Computed values

We ran DD-PBE0 on HSE06 geometries on a complex of gallium on the arsenic site and gallium on the arsenic site in zinc blende GaAs (charge -1, spin 1/2, about C1 symmetry, nucleus: As with 4 Ga at 2.45 to 2.49 Å, 4.14 Å from the atom with the most spin) (remark: sensitive to the k-mesh; the sign means little, as η is near 1) and found that its arsenic-75 quadrupolar coupling constant CQ is -17.6 MHz.